Computed values

- MnNi4In (No. 216): r2SCAN DOS(E_F) 0.60 per eV per atom
- TaW3 (R-3m): r2SCAN elastic constant C11 463 GPa, elastic constant C12 199 GPa, elastic constant C13 214 GPa, elastic constant C33 438 GPa, elastic constant C44 141 GPa, elastic constant C14 16.9 GPa
- K4Ce3TiS8 (No. 166): r2SCAN+rVV10 distance between the nearest titanium and sulfur atoms 2.63 angstrom, distance between the nearest cerium and sulfur atoms 2.83 angstrom, distance between the nearest potassium and sulfur atoms 3.14 angstrom
- ThCmO4 (No. 141): r2SCAN formation energy -3.59 eV/atom
- AgSb2As (No. 99): r2SCAN DOS(E_F) 0.35 per eV per atom
- C3H10CdCl2O2S (No. 33): r2SCAN+rVV10 c-axis electron effective mass 0.62 mₑ, electron effective mass along [100] 1.2 mₑ, m_e*[010] 3.4 mₑ
- La3Pd2Al7 (No. 166): r2SCAN hyperbolic window width 0.00 eV, average interband dielectric loss factor ε″ over the 800–2500 nm band 36
- LiSr6Ru2O12 (C2/m): r2SCAN distance between the nearest ruthenium and oxygen atoms 1.85 angstrom, distance between the nearest lithium and oxygen atoms 1.97 angstrom, distance between the nearest strontium and oxygen atoms 2.35 angstrom